{"formula": "clean TiN(100)", "case": "reaction Ru(chd)(CO)3 → C9H7O3Ru* + H* (by C-H scission, on the surface's metal atoms; Ru(chd)(CO)3 = tricarbonyl(1,3-cyclohexadiene)ruthenium) at a full inhibitor layer of butanal (bound by butanal → C4H7O* + ½ H2; 5.6 per nm²), less one molecule per cell,, in-plane cell area 1.78 nm²", "xc": "r²SCAN+rVV10", "remark": "its electronic state is in doubt", "C–H distance of the forming or breaking bond in the activated complex [Å]": 2.33, "H–Ti distance of the forming or breaking bond in the activated complex [Å]": 1.78, "C–Ti distance of the forming or breaking bond in the activated complex [Å]": 3.87}
{"formula": "wurtzite GaN with Y on 25% of the cation sites", "case": "stress-free, one quasi-random Ga36Y12N48 cell", "xc": "DFT-PBEsol", "remark": "not checked against measurements", "kt^2 [%]": 8.6}
{"formula": "AlRu", "sg": "Pm-3m", "case": "surface step running in the [010] direction on the (100) facet with aluminum termination, unreconstructed, one layer high, from the vicinal (301) surface with terraces 8.9 Å wide, second lowest-energy edge termination in PBEsol at midway chemical potentials, whose least coordinated atom is Al with 8 neighbours, with 0.5 fewer Al atoms per period than the crystal and its terraces would have, for the Al atom with 8 neighbours within 3.09 Å", "xc": "DFT-PBEsol", "outward relaxation perpendicular to the vicinal surface relative to the bulk-terminated position [Å]": -0.16, "average bond length change relative to bulk [%]": -2.3}
{"formula": "gas-phase dissociative ionization e⁻ + SiCl3(OtBu) → SiCl2(OtBu)⁺ + Cl + 2 e⁻", "xc": "r²SCAN-D4//ωB97X-D3(BJ)", "remark": "not checked against measurements", "thermodynamic threshold (T = 0 K) [eV]": 11.70}
{"formula": "gas-phase reaction La(nPr)3 → La(nPr)2 + nPr", "xc": "a collision-limit estimate on PBE0-D3(BJ)", "remark": "not checked against measurements", "log10 of the upper limit to the high-pressure-limit rate constant (s⁻¹) at 200 °C": -8.1, "log10 of the upper limit to the high-pressure-limit rate constant (s⁻¹) at 300 °C": -3.0, "log10 of the upper limit to the high-pressure-limit rate constant (s⁻¹) at 400 °C": 0.6}
{"formula": "β-Ga2O3", "case": "Ga vacancy (V_Ga), charge +2, spin 3/2, on the Ga site with 4 O at a mean 1.84 Å, about C1 symmetry, nucleus: O with 2 Ga at 1.98 to 2.00 Å, with the most spin", "xc": "DFT-HSE06", "remark": "a lower, rearranged state exists; the state is in doubt; the ground state is unsure", "¹⁷O principal hyperfine coupling constant (smallest in magnitude) [MHz]": 30.2, "intermediate-magnitude principal value of the ¹⁷O hyperfine tensor [MHz]": 30.9, "principal component of A(¹⁷O) with the largest absolute value [MHz]": -106, "core spin-polarisation contribution to A_iso(¹⁷O) [MHz]": 39.0}
{"formula": "6-cation-layer free-standing (100) slab of C2/m θ-Al2O3", "case": "11.8 × 2.9 × 5.6 Å cell setting, +2% equibiaxial strain, adsorbate-free", "xc": "r²SCAN+rVV10", "remark": "this method missed its lab check", "(d_1,2 − d_bulk)/d_bulk for cation planes numbered from the surface (mean over both sides of the slab) [%]": -0.1, "(d_2,3 − d_bulk)/d_bulk for cation planes numbered from the surface (mean over both sides of the slab) [%]": -1.1, "(d_3,4 − d_bulk)/d_bulk for cation planes numbered from the surface (mean over both sides of the slab) [%]": 0.0}
{"formula": "reaction Ta(N(CH3)2)2(NH)* + H* → Ta(N(CH3)2)(NH)* + HN(CH3)2* on N-terminated ε-TaN(10-11)", "xc": "RPBE//rev-vdW-DF2", "remark": "this method puts whole depositions too far uphill", "reaction energy with each species adsorbed separately [eV]": 1.18}
{"formula": "amorphous Al2O3 on amorphous InGaZnO4", "case": "In atom (bonded to 6 O at 2.08 to 2.42 Å; 3.3 Å from the defect's centre; 4.4 Å into the amorphous InGaZnO4 from the interface) at a Ga vacancy with added 2 H (charge -1; 2.0 Å into the amorphous InGaZnO4 from the interface) in a stack", "xc": "PBEsol ΔSCF on HSE06 geometries", "remark": "atoms' shifts narrowly missed their lab check; one small model of the interface; includes a wider rearrangement of the stack; a lower structure may be missing", "defect-induced shift in the In 3d binding energy of the same atom [eV]": -0.31, "In 3d binding-energy shift excluding final-state screening, vs. the same atom with no defect [eV]": -0.35, "core-hole screening contribution to the In 3d shift with respect to the same atom in the absence of the defect [eV]": 0.04}
{"formula": "methylated amorphous SiO2 as a model for SiOCH, with 2.8 Si–CH3 nm⁻² and 1.4 OH nm⁻²", "case": "methoxytrimethylsilane adsorbed, 1.45 nm² periodic slab, gas held at 10 Pa", "xc": "transition-state theory on HSE06-D3(BJ)//r²SCAN+rVV10", "remark": "not checked against measurements; one patch of a glass that a learned potential made; the slab may have a lower form", "log10(equilibrium coverage) of the molecularly adsorbed species at 250 °C, as a fraction of sites and with reactions neglected": -5.5}
{"formula": "dissociative attachment process e + GeH2Br2 → Br + GeH2Br⁻ in the gas phase", "xc": "PBE0-D3(BJ)//ωB97X-D3(BJ)", "remark": "not checked against measurements", "thermodynamic threshold (T = 0 K) [eV]": 1.09}
{"formula": "one adsorbed Co atom at an A-type step (square, {100}-like step face) on Co(0001)", "xc": "RPBE", "minimum Co distance at the step's foot [Å]": 2.33, "QTAIM charge at the foot of the step [e]": 0.03, "magnitude of the Hirshfeld spin moment at the step's foot [μ_B]": 2.02}